When Ca3Ag2Sn (space group P4/mmm) is calculated with DFT-HSE06 (remark: doubtful), the polycrystalline transverse sound velocity is 2.103 km/s and the ΘD (elastic) is 232.6 K.

When δ-VPO5 is calculated with PBEsol+U, the directionally averaged hole effective mass (harmonic mean) is 4.265 m₀.

We ran DFT-r2SCAN on Ba3SrNb2O9 (space group P-3m1) and found that its calculated smallest valence-to-conduction band gap at the same k-point is 3.495 eV.

When Tl2PBi (space group I-42d) (+1.5% shear strain between [001] and [110]) is calculated with DFT-HSE06, the mean density of states in a window of roughly ±0.2 eV centred on EF is 0.043 states/eV per atom.

We ran WC on pyrochlore La2Sn2O7 (-3% uniaxial strain along [001], other dimensions held) and found that its calculated smallest valence-to-conduction band gap at the same k-point is 2.868 eV. Experiment gives unstrained La2Sn2O7 (cubic, Fd-3m) an optical gap of 3.93 eV (hydrothermal powder, 13 nm crystallites, from absorption edge, UV-vis diffuse reflectance).

We ran PBEsol+SOC on U3O8 (space group Cmmm) (+1.5% biaxial strain in the (010) plane) (remark: doubtful) and found that its magnetic moment per atom is 0.10 Bohr magnetons per atom.

When LaVO3 (space group C2/m) is calculated with DFT-r2SCAN, the formation energy from the elements is -3.27 eV per atom.

We ran DFT-PBEsol on Tl2PuCl6 (space group P-3m1) and found that its magnetic moment per atom is 0.44 Bohr magnetons per atom.

We ran HSE06+D3 on C12H10Cl2HgN2O4 (space group P-1) (-4.5% biaxial strain in the (001) plane) and found that its calculated band gap Eg is 3.70 eV.

We ran DFT-r2SCAN on PbAu2GeO4 (space group I222) and found that its V/N is 16.5 Å³ per atom.

We ran DFT-PBEsol on LiO4Cl (space group P4_2/nmc) (remark: doubtful) and found that its directionally averaged hole effective mass (harmonic mean) is 2.586 m₀.

We ran DFT-PBEsol on Zn7CuO8 (space group P4/mmm) (-2% biaxial strain in the (110) plane) and found that its magnetic moment per atom is 0.03 Bohr magnetons per atom.